Calculated properties

Y2WO6 [P212121, orthorhombic]; r²SCAN; formation enthalpy -3.3 eV atom⁻¹ [observed: Y2WO6 (P2/c): formation enthalpy = -2929 kJ/mol]
Au4Sb4P8IF47 [P1, triclinic]; HSE06+D3; formation enthalpy -2.3 eV atom⁻¹
NaP [P212121]; r²SCAN; formation enthalpy -0.5 eV atom⁻¹
YNiGe [Pnma]; GGA-PBEsol; formation enthalpy -0.9 eV atom⁻¹
Pb4SeS3 [Pm-3m, cubic]; r2SCAN+rVV10; formation enthalpy -0.7 eV atom⁻¹
RaYZn7Sc15O32 [R3m, rhombohedral]; r2SCANh; formation enthalpy -3.2 eV atom⁻¹
Ag7AuSi2O8 [P1, triclinic]; r²SCAN; formation enthalpy -1.1 eV atom⁻¹
TlTbS2 [P63/mmc, hexagonal]; r2SCAN+rVV10; formation enthalpy -1.7 eV atom⁻¹
Li3TaO4 [I-43m, cubic]; r²SCAN; formation enthalpy -2.7 eV atom⁻¹
LiSm2SbO6 [P21/c, monoclinic]; r²SCAN; formation enthalpy -2.9 eV atom⁻¹
Bi2MgTe4 [C2/m, monoclinic]; r2SCAN+rVV10; formation enthalpy -0.5 eV atom⁻¹
NaSn2Sb2 [R-3m, rhombohedral]; r2SCAN+rVV10; formation enthalpy -0.2 eV atom⁻¹
Y4Bi4AuRhSn6O28 [P1, triclinic]; r2SCANh; formation enthalpy -2.0 eV atom⁻¹
Cs5Rb10Cu15SbO4(AsO4)9 [Cm, monoclinic]; r²SCAN; formation enthalpy -1.4 eV atom⁻¹
CdGeAs2 [Pna21]; r²SCAN; formation enthalpy -0.1 eV atom⁻¹ [observed: CdGeAs2 (I-42d): formation enthalpy = -64.8 kJ/mol]
Hf3Ru2Tl2 [I4/mmm, tetragonal]; r²SCAN; formation enthalpy -0.4 eV atom⁻¹